Task: estimate the r2SCAN result for the Be_Ga–F_N center in wurtzite GaN (charge -1, C1 but nearly Cs symmetry, atom: the defect's Be, with 1 F and 3 N as neighbours).
Answer: ω_E (stiffest axis, all other atoms clamped) 623 cm⁻¹, middle principal Einstein frequency of the atom with the rest of the lattice held fixed 607 cm⁻¹ and Einstein-oscillator wavenumber ν̃_E for one atom vibrating along its axis of smallest force constant in an otherwise rigid lattice 536 cm⁻¹

Q: What does r2SCAN give for B on Si's site next to C on Si's site in 3C-SiC (space group F-43m) (3C polytype, charge +1, Cs symmetry, atom: the defect's C, with 3 C as neighbours) (remark: the structure may be metastable in r2SCAN)?
A: The ω_E (stiffest axis, all other atoms clamped) is 855 cm⁻¹, the middle principal Einstein frequency of the atom with the rest of the lattice held fixed is 720 cm⁻¹ and the Einstein-oscillator wavenumber ν̃_E for one atom vibrating along its axis of smallest force constant in an otherwise rigid lattice is 452 cm⁻¹.